DFT results

zinc-blende GaAs (F-43m), S on As's site next to a vacancy of Ga, charge 0, spin 1, about Cs symmetry, nucleus: As with 3 Ga at 2.44 to 2.47 Å, 3.61 Å from the atom with the most spin / PBEsol on HSE06 geometries (remark: the ground state is unsure; the isotropic part lacks core polarization; in a test radical the isotropic part was over 25% off the all-electron value) / ⁷⁵As isotropic hfcc 139 MHz / ⁷⁵As anisotropic hyperfine constant b (A∥ = a + 2b) 22.1 MHz